CH3CH2CH(ads) on Al-terminated CuAl2(001), θ phase
functional: rev-vdW-DF2
nearest-neighbour C_ads–Al_surf distance: 2.00 angstrom
longest carbon-hydrogen bond length in the adsorbate: 1.11 angstrom
adsorbate C–C bond length: 1.53 angstrom

cyclo-CCCHCHCH_ads at the Al/Sc-terminated Al3Sc(111) surface
functional: rev-vdW-DF2
nearest-neighbour C_ads–Al_surf distance: 1.97 angstrom
nearest-neighbour C_ads–Sc_surf distance: 2.34 angstrom
longest C–C bond in the adsorbed species: 1.45 angstrom
length of the C–H bond in the adsorbed state: 1.09 angstrom

Ru(chd)(CO)3 adsorbed on Al-terminated RuAl(100), chd: 1,3-cyclohexadiene
functional: rev-vdW-DF2
remark: an adsorbed state has a lower form, perhaps behind a barrier
nearest-neighbour C_ads–Al_surf distance: 2.06 angstrom
nearest-neighbour O_ads–Al_surf distance: 1.92 angstrom
longest ruthenium-carbon bond length in the adsorbate: 2.25 angstrom
longest C–C bond in the adsorbed species: 1.53 angstrom
longest carbon-oxygen bond length in the adsorbate: 1.29 angstrom

Al(CH3)3Cl/NiAl(110) with mixed Al/Ni termination
functional: rev-vdW-DF2
nearest-neighbour C_ads–Al_surf distance: 2.10 angstrom
nearest-neighbour Cl_ads–Al_surf distance: 2.54 angstrom
longest aluminum-carbon bond length in the adsorbate: 2.31 angstrom
length of the Al–Cl bond in the adsorbed state: 2.29 angstrom

Al(C2H5)3F adsorbate on γ-phase TiAl(110) with Al termination
functional: rev-vdW-DF2
nearest-neighbour C_ads–Al_surf distance: 2.54 angstrom
nearest-neighbour F_ads–Al_surf distance: 1.82 angstrom
longest aluminum-carbon bond length in the adsorbate: 2.04 angstrom
longest C–C bond in the adsorbed species: 1.54 angstrom
length of the Al–F bond in the adsorbed state: 1.89 angstrom

star-C4 adsorbed on Al-terminated Al3Ta(110), star-C4: three bare carbon atoms around a fourth
functional: rev-vdW-DF2
nearest-neighbour C_ads–Al_surf distance: 1.89 angstrom
nearest-neighbour C_ads–Ta_surf distance: 2.24 angstrom
longest C–C bond in the adsorbed species: 1.46 angstrom